zinc substituting for aluminum near the interface of amorphous Al2O3 on amorphous InGa3Zn2O8, 0.2 Å into the amorphous InGa3Zn2O8 from interface 1, at a site bonded to 5 O; HSE06 (remark: one site in one model); net magnetic moment (spin only) in charge state 0 1 μB; shortest bond length of the Zn atom, to O, charge state 0 1.874 Å; atomic charge of Zn in the intrinsic atomic orbital basis, charge state 0 1.55 e; largest Hirshfeld-projected spin on any one atom, an O atom, charge state 0 0.52 μB
hafnium substituting for gallium near the interface of amorphous HfO2 on amorphous InGaZnO4, 3.3 Å into the amorphous InGaZnO4 from interface 1, at a site bonded to 4 O; HSE06 (remark: one site in one model); net magnetic moment (spin only) in charge state +1 0.00 μB; shortest bond length of the Hf atom, to O, charge state +1 2.025 Å; atomic charge of Hf in the intrinsic atomic orbital basis, charge state +1 1.63 e
Ga dangling bond (backed by two As and one O) with Si in place of the Ga near the interface of Al2O3 on cation-terminated In0.5Ga0.5As(001), 0.3 Å into the In0.5Ga0.5As from interface 2, the lower cation-terminated (001) face of In0.5Ga0.5As against Al2O3; HSE06 (remark: one site in one model); net magnetic moment (spin only) in charge state 0 0.00 μB; shortest bond length of the Si atom, to O, charge state 0 1.662 Å; atomic charge of Si in the intrinsic atomic orbital basis, charge state 0 0.50 e
a C dangling bond (backed by three Si) with N in place of the C near the interface of Al2O3 on 4H-SiC(0001), 1.0 Å into the 4H-SiC from interface 2, the C face, (000-1), of 4H-SiC against Al2O3; HSE06 (remark: one site in one model); net magnetic moment (spin only) in charge state 0 0.00 μB; shortest bond length of the N atom, to Si, charge state 0 1.769 Å; atomic charge of N in the intrinsic atomic orbital basis, charge state 0 -1.03 e
Si dangling bond (backed by two Si and one O) with added CH3 near the interface of SiO2 on Si0.75Ge0.25(001) strained to Si, 0.8 Å into the Si0.75Ge0.25 from interface 2; HSE06 (remark: one site in one model; its depth differs with its charge); net magnetic moment (spin only) in charge state 0 0.00 μB
interstitial O near SiO2 on the (0001) and (000-1) faces of 4H-SiC, 0.3 Å into the 4H-SiC from interface 1, the Si face, (0001), of 4H-SiC against SiO2, bonded to 1 C + 1 Si at charge 0, bonded to 2 Si at charge -2; HSE06 (remark: one site in one model; the defect moves or rebonds away from this site; its depth differs with its charge); net magnetic moment (spin only) in charge state -2 0.00 μB; shortest bond length of the O atom, to Si, charge state -2 1.589 Å; atomic charge of O in the intrinsic atomic orbital basis, charge state -2 -0.90 e
H interstitial near the interface of fully strained Al0.5Ga0.5N on GaN(0001), 6.3 Å into the Al0.5Ga0.5N from interface 1, the Ga face, (0001), of GaN against Al0.5Ga0.5N, bonded to 1 Ga + 1 N at charge +1, bonded to 1 Al + 2 Ga at charge -1; HSE06 (remark: one site in one model; its depth differs with its charge); net magnetic moment (spin only) in charge state +1 0.00 μB; shortest bond length of the H atom, to N, charge state +1 1.006 Å; atomic charge of H in the intrinsic atomic orbital basis, charge state +1 0.24 e
near-interface V_S–F defect in an a-Al2O3/ML MoS2 stack, 1.5 Å into the monolayer MoS2 from interface 1; HSE06+D3(BJ) (remark: one site in one model); net magnetic moment (spin only) in charge state -1 0.00 μB; shortest bond length of the F atom, to Mo, charge state -1 2.126 Å; atomic charge of F in the intrinsic atomic orbital basis, charge state -1 -0.53 e
Se on Si's site with added H near the interface of SiO2 on Si(001), 3.7 Å into the Si from interface 1; HSE06 (remark: one site in one model); net magnetic moment (spin only) in charge state +1 0.00 μB
oxygen vacancy near the a-La2O3/a-HfO2 interface, 0.4 Å into the amorphous La2O3 from interface 2, at a site bonded to 1 Hf + 3 La; HSE06 (remark: one site in one model); net magnetic moment (spin only) in charge state +1 1 μB; shortest Hf-La internuclear distance across the vacancy with the defect in charge state +1 3.57 Å; largest Hirshfeld-projected spin on any one atom, an Hf atom, charge state +1 0.31 μB
interstitial O in the GeO2/Ge(001) interface region, 0.6 Å into the amorphous GeO2 from interface 1, bonded to 2 Ge at charge 0, bonded to 2 Ge at charge -2; HSE06 (remark: one site in one model; the defect moves or rebonds away from this site); net magnetic moment (spin only) in charge state 0 0.00 μB; shortest bond length of the O atom, to Ge, charge state 0 1.743 Å; atomic charge of O in the intrinsic atomic orbital basis, charge state 0 -0.81 e
O vacancy with Mg in place of Hf beside it near the interface of monoclinic HfO2(001) on amorphous SiO2, 0.7 Å into the monoclinic HfO2 from interface 1; HSE06 (remark: one site in one model); net magnetic moment (spin only) in charge state -1 1 μB; largest Hirshfeld-projected spin on any one atom, an Hf atom, charge state -1 0.59 μB
indium substituting for hafnium near the interface of amorphous HfO2 on amorphous InGa3Zn2O8, 1.4 Å into the amorphous HfO2 from interface 2, at a site bonded to 6 O; HSE06 (remark: one site in one model); net magnetic moment (spin only) in charge state 0 1 μB; shortest bond length of the In atom, to O, charge state 0 2.089 Å; atomic charge of In in the intrinsic atomic orbital basis, charge state 0 1.17 e; largest Hirshfeld-projected spin on any one atom, an O atom, charge state 0 0.48 μB
V_N–F complex near the Al2O3/Al0.25Ga0.75N(0001) interface, 1.5 Å into the Al0.25Ga0.75N from interface 1, the Ga face, (0001), of Al0.25Ga0.75N against Al2O3; HSE06 (remark: one site in one model); net magnetic moment (spin only) in charge state 0 0.00 μB; shortest bond length of the F atom, to Al, charge state 0 1.786 Å; atomic charge of F in the intrinsic atomic orbital basis, charge state 0 -0.47 e
V_O–2H complex near the Al2O3/Ga-terminated GaAs(001) interface, 0.1 Å into the amorphous Al2O3 from interface 1, the upper cation-terminated (001) face of GaAs against Al2O3; HSE06 (remark: one site in one model); net magnetic moment (spin only) in charge state +2 0.00 μB
one F atom on a suspended h-BN monolayer with an SW defect, the relaxed defect's two sides differ, and one is called the upper, at the transition state for passing through; RPBE-D3(0) on r2SCAN+rVV10 geometries (remark: bonds of the sheet break open; the atom heals the defect); total magnetic moment μ_tot (spin contribution) 1 μB